Computed values

| Crystal | Space group | Functional | Longitudinal speed of sound in a polycrystal [km/s] | Transverse speed of sound in a polycrystal [km/s] | Elastic Debye temperature [K] |
|---|---|---|---|---|---|
| CoFe3Mo | No. 1 | DFT-PBEsol | 6.225 | 3.201 | 469.4 |
| In3As2P | No. 36 | DFT-r2SCAN | 4.383 | 2.398 | 263.7 |
| Ni9TiZrY | No. 160 | DFT-PBEsol | 5.941 | 3.069 | 437.1 |
| MnFe2Co | Pmm2 | DFT-PBEsol | 6.476 | 3.513 | 527.5 |
| La4PoTe3 | Pm-3m | DFT-PBEsol | 3.568 | 1.764 | 182.7 |
| ZnMg4SSe4 | No. 1 | DFT-PBEsol | 4.710 | 2.254 | 259.4 |
| Rh3LiNa2S6 | No. 148 | DFT-PBEsol | 5.208 | 2.856 | 369.2 |
| PtPdNi2 | R3m | DFT-PBEsol | 5.067 | 2.551 | 363.2 |
| Sn4MoRe3W4 | No. 38 | DFT-PBEsol | 4.510 | 2.486 | 314.2 |
| PdSr2Ba6 | No. 225 | SevenNet-l3i5 (machine-learned potential) | 3.531 | 1.835 | 156.1 |
| BaSrPt2Al3 | Cm | DFT-PBEsol | 3.999 | 2.174 | 255.5 |
| CoMoTaTi | No. 216 | SevenNet-0 (machine-learned potential) | 5.062 | 1.949 | 266.2 |
| AgLi2AsSe3S | No. 8 | DFT-PBEsol | 3.305 | 1.525 | 181.1 |
| In2CdZnAgNaS6 | No. 6 | DFT-PBEsol | 4.185 | 1.882 | 219.2 |
| AlGa4NP4 | P1 | GFN1-xTB (tight binding) | 5.851 | 3.316 | 403.7 |
| V3SrO8 | No. 12 | DFT-PBEsol | 5.454 | 3.062 | 420.8 |